low-cristobalite SiO₂(101) with 4.9 single silanol groups per square nanometre, reaction O-Co(C5H5)* + H2S → O-Co(SH)* + CpH (co-reactant's ligand exchange; following O-H* + CoCp2 → O-Co(C5H5)* + CpH; the grafted Co is bonded to one O and one OH of the surface), 1.63 nm² cell
functional: transition-state theory on rev-vdW-DF2//r²SCAN+rVV10
remark: r2SCAN+rVV10 missed its lab check on barriers; a higher saddle may lie on the way; a spin crossing wasn't calculated; the products lie above the transition state; the reference surface isn't in its lowest form
log10 of the rate constant in s⁻¹ from the adsorbed state at 100 °C: 5.8
log10 of the rate constant in s⁻¹ from the adsorbed state at 200 °C: 7.2
log10 of the rate constant in s⁻¹ from the adsorbed state at 300 °C: 8.2
log10 of the rate constant in s⁻¹ from the adsorbed state at 400 °C: 8.8